First-principles data

| crystal | space group | case | theory | remark | result |
|---|---|---|---|---|---|
| ZnBeSe2 | Pmc21 | - | r²SCAN | - | static relative permittivity 8.5 |
| monoclinic ferroelectric Sn2P2S6 | - | at T = 300 K | r²SCAN+rVV10 | - | median phonon mean free path for heat conduction 27 nm; median group speed of heat-conducting phonon modes 1.9 km/s; median heat-carrier lifetime 12 ps |
| ZnV2O6 | #2 | free holes | HSE06 + spin-orbit coupling | - | highest power factor normalised by the relaxation time at 300 K 9.6 ×10¹⁰ W/(m K² s); highest power factor normalised by the relaxation time at 600 K 17 ×10¹⁰ W/(m K² s); highest power factor normalised by the relaxation time at 900 K 18 ×10¹⁰ W/(m K² s) |
| La3SnO6 | #36 | - | HSE06 + spin-orbit coupling | - | Seebeck coefficient α at 300 K without doping 0 uV/K; Seebeck coefficient α at 600 K without doping 1 uV/K; Seebeck coefficient α at 900 K without doping 2 uV/K |
| NaBe4SbO7 | #186 | free holes | HSE06 + spin-orbit coupling | - | absolute Seebeck coefficient S(T = 600 K) at doping level N = 1e+18 cm⁻³ 817 uV/K; absolute Seebeck coefficient S(T = 600 K) at doping level N = 1e+19 cm⁻³ 619 uV/K; absolute Seebeck coefficient S(T = 600 K) at doping level N = 1e+20 cm⁻³ 421 uV/K; absolute Seebeck coefficient S(T = 600 K) at doping level N = 1e+21 cm⁻³ 223 uV/K |
| MgFe(CO3)2 | P-1 | - | HSE | - | electronic contribution to the dielectric constant 2.90; refractive index 1.70; birefringence 0.210; reflectance in the transparent region below the gap 0.068; electronic dipole polarizability 8.82 Å³ per formula unit |
| LiNbO3-type LiTaO3 | - | - | r²SCAN | - | thermal expansion contribution to the band gap temperature coefficient at 300 K -0.11 meV/K; band gap shift due to zero-point lattice expansion -34 meV; lattice-expansion term of the band-gap renormalisation at 300 K -50 meV |
| Mg6Se5S | C2/m | electrons | r²SCAN + spin-orbit coupling | - | absolute Seebeck coefficient S(T = 300 K) at doping level N = 1e+18 cm⁻³ -442 uV/K; absolute Seebeck coefficient S(T = 300 K) at doping level N = 1e+19 cm⁻³ -249 uV/K; absolute Seebeck coefficient S(T = 300 K) at doping level N = 1e+20 cm⁻³ -89 uV/K; absolute Seebeck coefficient S(T = 300 K) at doping level N = 1e+21 cm⁻³ -22 uV/K |
| CaLaAl3O7 | #4 | free holes | HSE06 + spin-orbit coupling | The holes are so heavy that they may hop rather than move in bands, which the calculation assumes | absolute Seebeck coefficient S(T = 600 K) at doping level N = 1e+18 cm⁻³ 790 uV/K; absolute Seebeck coefficient S(T = 600 K) at doping level N = 1e+19 cm⁻³ 592 uV/K; absolute Seebeck coefficient S(T = 600 K) at doping level N = 1e+20 cm⁻³ 394 uV/K; absolute Seebeck coefficient S(T = 600 K) at doping level N = 1e+21 cm⁻³ 200 uV/K |
| Cu4TiTe4 | #121 | n-type carriers | HSE06 + spin-orbit coupling | - | absolute Seebeck coefficient S(T = 300 K) at doping level N = 1e+18 cm⁻³ -563 uV/K; absolute Seebeck coefficient S(T = 300 K) at doping level N = 1e+19 cm⁻³ -366 uV/K; absolute Seebeck coefficient S(T = 300 K) at doping level N = 1e+20 cm⁻³ -184 uV/K; absolute Seebeck coefficient S(T = 300 K) at doping level N = 1e+21 cm⁻³ -53 uV/K |
| RbAu3Se2 | P-3m1 | - | r²SCAN and r²SCAN+rVV10 | - | electronic contribution to the dielectric constant 6.59; ionic dielectric constant ε_ion 2.67; refractive index 2.57; birefringence 0.368; reflectance in the transparent region below the gap 0.193; electronic dipole polarizability 25.9 Å³ per formula unit |
| Lu6WO12 | #148 | n-type carriers | HSE06 + spin-orbit coupling | The electrons are so heavy that they may hop rather than move in bands, which the calculation assumes | highest power factor normalised by the relaxation time at 300 K 5.3 ×10¹⁰ W/(m K² s); highest power factor normalised by the relaxation time at 600 K 3.7 ×10¹⁰ W/(m K² s); highest power factor normalised by the relaxation time at 900 K 3.0 ×10¹⁰ W/(m K² s) |
| trirutile Al2TeO6 | - | n-type carriers | HSE06 + spin-orbit coupling | - | absolute Seebeck coefficient S(T = 900 K) at doping level N = 1e+18 cm⁻³ -536 uV/K; absolute Seebeck coefficient S(T = 900 K) at doping level N = 1e+19 cm⁻³ -340 uV/K; absolute Seebeck coefficient S(T = 900 K) at doping level N = 1e+20 cm⁻³ -158 uV/K |
| ordered In2.5Ga0.5F4 | #82 | n-type carriers | HSE06 + spin-orbit coupling | - | absolute Seebeck coefficient S(T = 900 K) at doping level N = 1e+18 cm⁻³ -680 uV/K; absolute Seebeck coefficient S(T = 900 K) at doping level N = 1e+19 cm⁻³ -482 uV/K; absolute Seebeck coefficient S(T = 900 K) at doping level N = 1e+20 cm⁻³ -286 uV/K; absolute Seebeck coefficient S(T = 900 K) at doping level N = 1e+21 cm⁻³ -102 uV/K |
| Rb2P2S6 | #71 | free holes | HSE06 + spin-orbit coupling | - | absolute Seebeck coefficient S(T = 900 K) at doping level N = 1e+18 cm⁻³ 732 uV/K; absolute Seebeck coefficient S(T = 900 K) at doping level N = 1e+19 cm⁻³ 534 uV/K; absolute Seebeck coefficient S(T = 900 K) at doping level N = 1e+20 cm⁻³ 336 uV/K; absolute Seebeck coefficient S(T = 900 K) at doping level N = 1e+21 cm⁻³ 147 uV/K |
| C6H8BKN4 | #36 | n-type carriers | HSE06 + spin-orbit coupling | - | absolute Seebeck coefficient S(T = 600 K) at doping level N = 1e+18 cm⁻³ -666 uV/K; absolute Seebeck coefficient S(T = 600 K) at doping level N = 1e+19 cm⁻³ -468 uV/K; absolute Seebeck coefficient S(T = 600 K) at doping level N = 1e+20 cm⁻³ -272 uV/K; absolute Seebeck coefficient S(T = 600 K) at doping level N = 1e+21 cm⁻³ -96 uV/K |
| Ba(AsF6)2 | #1 | - | r²SCAN and r²SCAN+rVV10 | signs depend on the cell's orientation | electro-optic coefficient r33 0.03 pm/V; electro-optic coefficient r11 0.03 pm/V; electro-optic coefficient r53 -0.03 pm/V; electro-optic coefficient r62 -0.03 pm/V; electro-optic coefficient r51 -0.01 pm/V; electro-optic coefficient r42 -0.01 pm/V |
| LiYW2O8 | #13 | n-type carriers | HSE06 + spin-orbit coupling | The electrons are so heavy that they may hop rather than move in bands, which the calculation assumes | absolute Seebeck coefficient S(T = 900 K) at doping level N = 1e+18 cm⁻³ -806 uV/K; absolute Seebeck coefficient S(T = 900 K) at doping level N = 1e+19 cm⁻³ -608 uV/K; absolute Seebeck coefficient S(T = 900 K) at doping level N = 1e+20 cm⁻³ -409 uV/K; absolute Seebeck coefficient S(T = 900 K) at doping level N = 1e+21 cm⁻³ -210 uV/K |
| AlVSbO6 | #102 | at T = 600 K | r²SCAN+U | - | intragrain lattice thermal conductivity along a for a grain size of 100 nm 6.2 W/m·K; b-axis lattice thermal conductivity of a single 100 nm grain 6.2 W/m·K; κL along c in a single 100 nm grain 6.7 W/m·K |
| MgBeTe2 | Pmn21 | at 600 K | r²SCAN+rVV10 | - | median phonon mean free path for heat conduction 40 nm; median group speed of heat-conducting phonon modes 2.0 km/s; median heat-carrier lifetime 20 ps |
| Co2Mn3O8 | Pmn21 | - | r²SCAN+U and PBEsol+U | - | highest polar LO phonon frequency 721 cm-1 |
| Ag2VO2(AsO4) | #2 | n-type carriers | r²SCAN + spin-orbit coupling | - | absolute Seebeck coefficient S(T = 600 K) at doping level N = 1e+18 cm⁻³ -755 uV/K; absolute Seebeck coefficient S(T = 600 K) at doping level N = 1e+19 cm⁻³ -556 uV/K; absolute Seebeck coefficient S(T = 600 K) at doping level N = 1e+20 cm⁻³ -358 uV/K; absolute Seebeck coefficient S(T = 600 K) at doping level N = 1e+21 cm⁻³ -155 uV/K |
| wurtzite AlSb | P63mc | - | r²SCAN and r²SCAN+rVV10 | signs depend on the cell's orientation | electro-optic coefficient r33 -2.01 pm/V; electro-optic coefficient r13 0.75 pm/V; electro-optic coefficient r51 0.72 pm/V |
| KNaV2O6 | C2/c | - | r²SCAN | - | average phonon frequency of the K atoms 129 cm-1; average phonon frequency of the Na atoms 187 cm-1; average phonon frequency of the V atoms 405 cm-1; average phonon frequency of the O atoms 426 cm-1 |
| ordered Hf0.25Zr0.75S2 | #166 | n-type carriers | r²SCAN + spin-orbit coupling | The undoped crystal's own electrons and holes change the coefficient by 10 μV/K or more up to 10¹⁸ per cm³ at 900 K, and the second set's often at heavier doping and lower temperature too. Those values hang on the gap, and on giving electrons and holes the same relaxation time. r2SCAN usually makes a gap too narrow. HSE06 gives these bands a gap of 1.60 eV | highest power factor normalised by the relaxation time at 300 K 14 ×10¹⁰ W/(m K² s); highest power factor normalised by the relaxation time at 600 K 39 ×10¹⁰ W/(m K² s); highest power factor normalised by the relaxation time at 900 K 67 ×10¹⁰ W/(m K² s) |
| ordered Mg0.5Zn0.5Se | #156 | n-type carriers | r²SCAN + spin-orbit coupling | - | absolute Seebeck coefficient S(T = 300 K) at doping level N = 1e+18 cm⁻³ -265 uV/K; absolute Seebeck coefficient S(T = 300 K) at doping level N = 1e+19 cm⁻³ -101 uV/K; absolute Seebeck coefficient S(T = 300 K) at doping level N = 1e+20 cm⁻³ -26 uV/K |
| CaMg2BiAs | #156 | at T = 600 K | r²SCAN+rVV10 | - | 50% thermal conductivity accumulation frequency 41 cm-1; 90% thermal conductivity accumulation frequency 117 cm-1 |
| KCuO2 | #63 | free holes | HSE06 + spin-orbit coupling | - | absolute Seebeck coefficient S(T = 900 K) at doping level N = 1e+18 cm⁻³ 847 uV/K; absolute Seebeck coefficient S(T = 900 K) at doping level N = 1e+19 cm⁻³ 649 uV/K; absolute Seebeck coefficient S(T = 900 K) at doping level N = 1e+20 cm⁻³ 451 uV/K; absolute Seebeck coefficient S(T = 900 K) at doping level N = 1e+21 cm⁻³ 254 uV/K |
| Mn23C6 | #225 | - | r²SCAN | - | one-dimensional rms displacement of Mn atoms at 0 K 0.039 Å; one-dimensional rms displacement of C atoms at 0 K 0.059 Å |
| BaSiTeO6 | #149 | - | r²SCAN | - | one-dimensional rms displacement of Ba atoms at 298 K 0.089 Å; one-dimensional rms displacement of Si atoms at 298 K 0.067 Å; one-dimensional rms displacement of Te atoms at 298 K 0.061 Å; one-dimensional rms displacement of O atoms at 298 K 0.081 Å |
| Nd3MnGaS7 | #173 | - | r²SCAN and HSE06 | - | highest polar LO phonon frequency 396 cm-1 |
| MnInCrS4 | #74 | - | r²SCAN | - | F_vib including zero-point energy at 50 K 40 meV atom⁻¹; F_vib including zero-point energy at 100 K 38 meV atom⁻¹; F_vib including zero-point energy at 200 K 23 meV atom⁻¹; F_vib including zero-point energy at 298 K -1 meV atom⁻¹; F_vib including zero-point energy at 600 K -116 meV atom⁻¹; F_vib including zero-point energy at 1000 K -328 meV atom⁻¹ |